DFT results

orthorhombic ordered In0.5Ga0.5P0.25As0.5Sb0.25 (space group Pmm2, #25), uniaxially strained by +1.6% along [001], zero transverse strain
functional: PBEsol+D3(BJ)
energy relative to the unstrained structure: 1.605 meV per atom
σ_uniaxial (tensile > 0): 1.467 GPa

monoclinic Ga3Ag3Ca2 (space group Pm, #6), (010)-plane biaxial strain: +3%, cell clamped out of plane
functional: PET-OMat-S (machine-learned potential)
energy relative to the unstrained structure: 11.76 meV per atom
mean in-plane stress (negative in compression): 2.766 GPa

SnZrSe4, two-dimensional crystal, in-plane strain: +0.75%, biaxial
functional: revPBE
energy relative to the unstrained structure: 1.011 meV per atom
average in-plane stress σ2D (+ tensile, − compressive): 0.495 N/m

monoclinic Pb3AgAu (space group C2, #5), ε_[001] = -4.5%, uniaxial
functional: PBEsol
remark: doubtful
energy relative to the unstrained structure: 1.641 meV per atom

MoTe2 (molybdenum(IV) telluride), two-dimensional crystal, +2% in-plane uniaxial strain perpendicular to the shortest lattice vector, other dimensions fixed
functional: PET-MAD-S 1.6 (machine-learned potential)
energy relative to the unstrained structure: 3.574 meV per atom
uniaxial stress as force per unit width (positive for tension): 1.628 N/m

orthorhombic PbTiO3 (lead titanium oxide) (space group Amm2, #38), biaxial ε∥ = -2%, (100) plane
functional: PBE
energy relative to the unstrained structure: 3.966 meV per atom
mean in-plane stress (negative in compression): -2.550 GPa

rhombohedral ordered AlP0.75Sb0.25 (space group R3m, #160), ε_[0001] = -1%, uniaxial
functional: GFN1-xTB (tight binding)
energy relative to the unstrained structure: 0.820 meV per atom
σ_uniaxial (tensile > 0): -1.172 GPa

Heusler FeCo2In (space group Fm-3m), +2% uniaxial strain along [111]
functional: PET-OMat-S (machine-learned potential)
energy relative to the unstrained structure: 3.379 meV per atom
σ_uniaxial (tensile > 0): 3.904 GPa

orthorhombic MoW2O9 (space group Cmmm, #65), ε_[010] = +2%, uniaxial
functional: PBEsol
energy relative to the unstrained structure: 6.185 meV per atom
σ_uniaxial (tensile > 0): 6.864 GPa

rock-salt CdTe (space group Fm-3m), +1% biaxial strain in the (001) plane
functional: LDA
remark: doubtful: it includes the strain energy of another functional's geometry
energy relative to the unstrained structure: 5.406 meV per atom

SnGeSiN4 (space group Pm), -1.2% biaxial strain in the (100) plane
functional: PBEsol
energy relative to the unstrained structure: 3.147 meV per atom
mean in-plane stress (negative in compression): -3.159 GPa

Bi3SbSe2Te4, sheet, +0.75% biaxial strain in its plane
functional: PBEsol
energy relative to the unstrained structure: 0.689 meV per atom
average in-plane stress σ2D (+ tensile, − compressive): 0.553 N/m

Pt4GeSi3 (space group Pm), -0.5% biaxial strain in the (001) plane
functional: PET-OMAD-S (machine-learned potential)
energy relative to the unstrained structure: 0.618 meV per atom
mean in-plane stress (negative in compression): -1.292 GPa

Zr2TiPdSi4 (space group Pm), +4.5% uniaxial strain along [001]
functional: MACE-MPA-0 (machine-learned potential)
energy relative to the unstrained structure: 8.973 meV per atom
σ_uniaxial (tensile > 0): 3.916 GPa

rhombohedral AlCu2Ag2 (space group R3m, #160), uniaxially strained by +3.6% along [0001], zero transverse strain
functional: PBE
energy relative to the unstrained structure: 9.101 meV per atom
σ_uniaxial (tensile > 0): 5.207 GPa

cuprite (dicopper oxide), ε_[111] = +2%, uniaxial
functional: rigid-ion Morse (force field)
energy relative to the unstrained structure: 0.856 meV per atom
σ_uniaxial (tensile > 0): 1.041 GPa